Calculated properties

Crystal & Symmetry & Case & Theory & Result \\
\hline
tetragonal In$_{3}$Ga$_{2}$P$_{5}$ & I$\bar{4}$m2 & uniaxial strain ∥ [100]: -2.4% & HSE03 & computed minimum vertical band gap 1.308 eV \\
tetragonal TiNiSi$_{2}$ & P4/mmm & (010) biaxial strain, ε = +1.5% & DFT (PBEsol) & density of electronic states g(E) within roughly 0.2 eV on either side of the Fermi level 0.515 states/eV per atom; mean Fermi speed 4.162 10⁵ m/s \\